Computed values

| Crystal | Space group | Case | experiment | Functional | Remark | Result |
|---|---|---|---|---|---|---|
| Ta$_{3}$Os | P4/nmm | - | - | r²SCAN | - | cell volume per atom 16.9 Å³ per atom |
| In$_{3}$GaSe$_{4}$S$_{2}$ | I4$_{1}$/amd | - | - | r2SCAN+rVV10 | - | cell volume per atom 25.3 Å³ per atom |
| hexagonal Y$_{2}$O$_{3}$ | P$\bar{3}$m1 | - | Y2O3 (Ia-3): shear modulus 65 GPa, Young's modulus 171.91 GPa (ceramic, dynamic elastic sphere resonance) | r²SCAN | - | modulus of rigidity (G) 52 GPa; Young's modulus of elasticity 140 GPa |
| UTi$_{7}$N$_{8}$ | Fm$\bar{3}$m | - | - | r²SCAN | - | density 7.02 g/cc; atomisation energy per atom 6.61 eV/atom; DOS(E$_{F}$) 0.586 per eV per atom |
| Ga$_{5}$IrSi$_{3}$O$_{15}$ | P2$_{1}$/m | - | - | HSE | - | cell volume per atom 11.5 Å³ per atom |
| Cu$_{7}$Se$_{4}$ | Pnma | - | - | r2SCANh | - | cell volume per atom 17.3 Å³ per atom |
| Li3Zn4NbS8 | P-4 | (001) surface | - | r²SCAN | - | γ$_{surf}$ 0.45 J/m2 |
| Cu$_{3}$SbTe$_{4}$ | I$\bar{4}$2m | (1 1 2) surface plane, slab: large | - | RPBE | relaxed again to a volume 9% larger than its try's | H adsorption energy (RPBE) -0.12 eV; energy of adsorption of CO (GGA-RPBE) -0.54 eV; RPBE adsorption energy of H relative to that of CO 0.42 eV |